First-principles data

FrUZrTe5 [Pmma, #51] / r²SCAN+rVV10 / bare plasma frequency ω_pl: 2.35 eV / √⟨v_F²⟩: 5.11 ×10⁵ m/s / ρ_0λ product: 62.9 ×10⁻¹⁶ Ω m² / minimum plasma frequency: 0.28 eV / maximum Drude plasma frequency: 3.96 eV / ρ × λ (best axis): 25.5 ×10⁻¹⁶ Ω m²
LaScSb2 [R-3m] / r²SCAN+rVV10 / average QTAIM charge of La: 1.55 e / average QTAIM charge of Sc: 1.60 e / average QTAIM charge of Sb: -1.57 e
ScPuBr5 [P2_1/m, #11] / r²SCAN+rVV10 / net magnetization: 0.86 μB per atom
ordered Ba0.5Sr0.5AuIn [P-3m1, #164] / r2SCAN / absolute value of eQV_zz/h at the indium nucleus: 425 MHz / highest nuclear quadrupole resonance frequency of indium: 70.9 MHz
O [Fmmm] / r²SCAN+rVV10 / average QTAIM charge of O: 0.00 e
niobium(IV) pyrophosphate [Pca2_1, #29] / r2SCAN / mass density: 3.05 g/cm^3
CuZnW2O8 [P1, #1] / r2SCAN / elastic constant C44: 63.8 GPa / elastic constant C55: 37.8 GPa / elastic constant C66: 70.2 GPa / elastic constant C14: -12.0 GPa / elastic constant C15: -40.5 GPa / elastic constant C16: -29.2 GPa
C11H12OS2 [P-1, #2] / r²SCAN+rVV10 shifted to the HSE06 gap / calculated blueshift of the absorption onset from the bandgap: 0.03 eV / direct-transition absorption onset at α = 10 × 10⁴ cm⁻¹: 2.97 eV / linear absorption coefficient (direct transitions, 589 nm): 0.00 per μm / ideal solar cell efficiency for a 0.5 μm thick absorber with direct absorption only: 5.1 %
Ba2Mg2Bi3 [C2/m, #12] / HSE06 / calculated minimum direct band gap: 0.52 eV / calculated band gap including spin-orbit coupling: 0.14 eV / calculated lowest direct energy gap with spin–orbit effects: 0.14 eV
SrMg3Ni [Pm-3m, #221] / r2SCAN / bare plasma frequency ω_pl: 4.05 eV / √⟨v_F²⟩: 5.64 ×10⁵ m/s / ρ_0λ product: 18.0 ×10⁻¹⁶ Ω m²
SrScGa2 [P4/mmm, #123] / r2SCAN / 3d orbital population per Sc atom (occupied states): 1.8 / normalized first moment of the occupied Sc 3d projected density of states about E_F: -1.88 eV / 4s orbital population per Ga atom (occupied states): 1.4 / normalized first moment of the occupied Ga 4s projected density of states about E_F: -6.18 eV / 4p orbital population per Ga atom (occupied states): 2.6 / normalized first moment of the occupied Ga 4p projected density of states about E_F: -2.05 eV
LaHfPd6 [P4/mmm, #123] / r2SCAN / ⟨V_Bader⟩(La): 17.9 Å3 / ⟨V_Bader⟩(Hf): 12.6 Å3 / ⟨V_Bader⟩(Pd): 17.7 Å3
Ca3SiN3H [C2/c] / r2SCAN / density-of-states mass of conduction electrons: 2.6 m₀ / conduction band effective density of states N_c at 300 K: 1.1e+20 cm^-3 / energy of the next conduction band above the lowest one: 0.00 eV / hole effective mass: 5.3 m₀ / density of states effective mass of holes: 6.5 m₀ / effective density of states at the valence band edge at 300 K: 4.2e+20 cm^-3
C8H8N2Br2 [C2/m, #12] / r²SCAN+rVV10 / EFG V_zz (N): -8.07 ×10²¹ V/m² / asymmetry parameter η of the N EFG tensor: 0.08 / absolute value of eQV_zz/h at the nitrogen nucleus: 3.99 MHz / highest nuclear quadrupole resonance frequency of nitrogen: 3.07 MHz / EFG V_zz (Br): 78.7 ×10²¹ V/m² / asymmetry parameter η of the Br EFG tensor: 0.04
Na2Pd6P [Fm-3m, #225] / r2SCAN / EFG V_zz (Na): 0.00 ×10²¹ V/m² / EFG V_zz (P): 0.00 ×10²¹ V/m²
ZnUF6 [C2/m, #12] / r²SCAN+U / 3d orbital population per Zn atom (occupied states): 9.9 / occupied Zn 3d band center relative to the valence band maximum: -5.15 eV / 6d orbital population per U atom (occupied states): 1.1 / occupied U 6d band center relative to the valence band maximum: -5.60 eV / 5f orbital population per U atom (occupied states): 2.6 / occupied U 5f band center relative to the valence band maximum: -1.14 eV
Sn3S2Br2 [C2/m, #12] / r²SCAN+SOC / r²SCAN bandgap including SOC: 1.03 eV
Ti3AlO [Cmcm, #63] / r2SCAN / shear elastic modulus: 87.8 GPa / Young modulus: 222 GPa / Poisson's coefficient ν: 0.26 / mass density: 4.52 g/cm^3 / hydrostatic bulk modulus: 154 GPa / elastic anisotropy (universal index): 0.45
BaAu2In [Pnma, #62] / r2SCAN / λ at the reflectance dip: 460 nm / reflectance at the local minimum of the reflection spectrum: 45 %
BaCaZnP2 [Cmc21] / HSE06 / calculated minimum direct band gap: 1.32 eV / calculated band gap including spin-orbit coupling: 0.63 eV
K2NaMgBr5 [Cmc21] / r²SCAN+rVV10 / average QTAIM charge of K: 0.85 e / average QTAIM charge of Na: 0.87 e / average QTAIM charge of Mg: 1.70 e / average QTAIM charge of Br: -0.85 e
Ti3Fe2 [P4/mmm, #123] / r2SCAN / 3d orbital population per Ti atom (occupied states): 2.9 / normalized first moment of the occupied Ti 3d projected density of states about E_F: -1.92 eV / 3d orbital population per Fe atom (occupied states): 7.0 / normalized first moment of the occupied Fe 3d projected density of states about E_F: -1.97 eV
Y8C3NS4 [R-3m, #166] / r2SCAN / worst-axis ρ_0λ: 38.6 ×10⁻¹⁶ Ω m²
Mn3N4 [Pnma, #62] / r2SCAN / worst-axis ρ_0λ: 78.1 ×10⁻¹⁶ Ω m²